First-principles data

* Mg2ZnO3 (P-3m1, No. 164), under biaxial strain of +3% in the (0001) plane: PBE+D3(BJ) E_strain 18.19 meV per atom, mean in-plane stress (negative in compression) 9.639 GPa
* Ta2Nb3N5 (R-3m, No. 166): GGA-PBE lattice parameter a 3.128 angstrom, lattice parameter c 38.25 angstrom, mass density 10.92 g/cm3, average nearest-neighbor distance 2.200 angstrom, minimum distance from Nb to its nearest neighbors 2.219 angstrom, maximum distance from Nb to its first-shell neighbors 2.240 angstrom
* ZrSnO4 (Pc, No. 7): PET-OMat-S (machine-learned potential) mean atomic volume 12.2 Å3/atom
* CdHg5S6 (C2, No. 5): HSE06@PBE theoretical band gap E_g 2.07 eV
* wurtzite cadmium(II) selenide: r²SCAN lowest optical phonon frequency at Γ (imaginary shown as negative) 34.00 1/cm
* Pb7S4Se3 (R3m, No. 160): RPBE (remark: doubtful) electron effective mass 0.17 m0
* Y2ZnP2Br2 (R3m, No. 160): AM05 theoretical band gap E_g 0.15 eV
* gadolinium scandium oxide (P3m1, No. 156): GGA-PBEsol net magnetization 1.40 μB/atom
* Ti2CO (R-3m, No. 166), under biaxial strain of +2% in the (11-20) plane: GGA-PBEsol theoretical band gap E_g 0.00 eV
* Si3C2Ge (P6_3mc, No. 186): PET-OMat-S (machine-learned potential) lowest optical phonon frequency at Γ (imaginary shown as negative) 51.96 1/cm
* MgZr2O5 (Cmcm, No. 63), +1.5% biaxial strain in (001), no Poisson relaxation: GGA-PBEsol E_strain 6.686 meV per atom, mean in-plane stress (negative in compression) 5.540 GPa
* Ga2AlBAs4 (Pm, No. 6), P = 6 GPa: HSE06@PBE theoretical band gap E_g 1.25 eV
* B2 CaCd (Pm-3m): r²SCAN mean atomic volume 28.0 Å3/atom
* KCuH2O2 (C2, No. 5): GGA-PBEsol enthalpy of formation -0.98 eV atom⁻¹
* CsNaSnN2 (P-4m2, No. 115): GGA-PBE (remark: doubtful) near-Fermi-level density of states (DOS, window half-width ≈ 0.2 eV) 0.057 states/eV per atom
* HfV (P-6m2, No. 187): r²SCAN near-Fermi-level density of states (DOS, window half-width ≈ 0.2 eV) 1.147 states/eV per atom, mean magnitude of the group velocity on the Fermi surface 2.499 10⁵ m/s, spin polarization near the Fermi level 45.81 %, largest atomic spin magnetic moment 1.403 Bohr magnetons
* In5GaN6 (P3m1, No. 156), uniaxial [11-20] strain of -2%: r²SCAN mean atomic volume 14.8 Å3/atom
* PtNi4Si10 (R-3m, No. 166): SevenNet-0 (machine-learned potential) enthalpy of formation -0.39 eV atom⁻¹
* GaIn2N3 (P3m1): MACE-MPA-0 (machine-learned potential) enthalpy of formation -0.10 eV atom⁻¹
* Ni3Ag3GaBi (Pmm2), at 2.5 GPa: TPSS near-Fermi-level density of states (DOS, window half-width ≈ 0.2 eV) 0.532 states/eV per atom
* GaAlO3 (R32), +3.6% uniaxial strain along [0001], other dimensions held: GGA-PBE average nearest-neighbor distance 1.932 angstrom, minimum distance from Al to its nearest neighbors 1.906 angstrom, maximum distance from Al to its first-shell neighbors 2.029 angstrom
* Pb2HfTiO6 (Fm-3m, No. 225): r²SCAN electron effective mass 0.84 m0
* Mn2ZnS3 (C2/m), C2/m order: GGA-PBEsol (remark: not the ground state) near-Fermi-level density of states (DOS, window half-width ≈ 0.4 eV) 0.532 states/eV per atom, spin polarization near the Fermi level -25.98 %, largest atomic spin magnetic moment 3.897 Bohr magnetons, ΔE relative to the Immm configuration 3.113 meV per atom
* FePt2Ni (P4/mmm), -2% uniaxial strain along [001]: GGA-PBEsol near-Fermi-level density of states (DOS, window half-width ≈ 0.2 eV) 0.864 states/eV per atom, mean magnitude of the group velocity on the Fermi surface 3.524 10⁵ m/s, spin polarization near the Fermi level -53.41 %, largest atomic spin magnetic moment 3.092 Bohr magnetons, E_strain 3.130 meV per atom, uniaxial tensile stress (negative in compression) -3.653 GPa